Simulation summary

When orthorhombic AgCu (space group Pmma, orthorhombic) (on the lattice of AgAu) is calculated with PBEsol (remark: doubtful), the average Fermi velocity is 9.714 10⁵ m/s.
We ran rSCAN on rocksalt cadmium selenide (+3.6% shear strain between [110] and [001]) and found that its average Fermi velocity is 3.213 10⁵ m/s, its strain energy is 2.899 meV atom⁻¹ and its shear stress is 1.126 GPa.
We ran r2SCAN+SOC on tetragonal AgBiSn (space group I4mm, tetragonal) (remark: doubtful) and found that its average Fermi velocity is 8.245 10⁵ m/s.
We ran LDA on AgPd2Zn (space group P4/mmm) (started as P4/mmm) (remark: doubtful) and found that its average Fermi velocity is 9.469 10⁵ m/s.
We ran r²SCAN on rhombohedral Hf2InN (space group R-3m, rhombohedral) (+2% uniaxial strain along [11-20], other dimensions held) (remark: doubtful) and found that its average Fermi velocity is 4.676 10⁵ m/s.
When hexagonal MoN2Zr (space group P-6m2, hexagonal) is calculated with r²SCAN (remark: doubtful), the average Fermi velocity is 2.573 10⁵ m/s.
When tetragonal HfInPd2 (space group P4/mmm, tetragonal) is calculated with AM05 (remark: doubtful), the average Fermi velocity is 5.265 10⁵ m/s.
We ran PBEsol on tetragonal cesium superoxide (+1.2% biaxial strain in the (001) plane) and found that its average Fermi velocity is 1.000 10⁵ m/s, its strain energy is 0.591 meV atom⁻¹ and its mean biaxial stress (tension positive) is 0.625 GPa.